Calculated properties

Ba4SrPbN2Bi2 in Cmmm / AM05 / average volume per atom: 31.2 Å³/atom
HgMg6S2Te8Zn3 in Cm, under biaxial strain of +1% in the (100) plane / DFT-r2SCAN / average volume per atom: 30.6 Å³/atom
GaPRb in C2/m / DFT-PBEsol / average volume per atom: 24.8 Å³/atom
NbW2AgAl5 in C2, -0.5% biaxial strain in the (100) plane / DFT-PBEsol (remark: doubtful: it relaxed to a cell whose proportions differ from the given one's by over 8%) / average volume per atom: 15.7 Å³/atom
Pd2Ni2GeTa in P4mm / DFT-PBEsol / average volume per atom: 14.1 Å³/atom
CoCu5Ru2 in P3m1 / DFT-PBEsol / average volume per atom: 12.0 Å³/atom
SSeTe2Zn4 in Ama2 / DFT-r2SCAN / average volume per atom: 24.6 Å³/atom
Al2IrMn2PtZn2 in P-4m2 / HSEsol / average volume per atom: 14.1 Å³/atom
CaFe2O5Y in P4/mmm / PET-OMat-S (machine-learned potential) / average volume per atom: 12.6 Å³/atom
CaInSb in P63/mmc, at 2 GPa / DFT-r2SCAN / average volume per atom: 27.4 Å³/atom
KRb3Li4Te4 in I4mm, -1.5% biaxial strain in the (001) plane / DFT-HSE06 / average volume per atom: 31.4 Å³/atom
CGaTa2 MAX phase in P6_3/mmc, under biaxial strain of -1% in the (0001) plane / BLYP / average volume per atom: 14.8 Å³/atom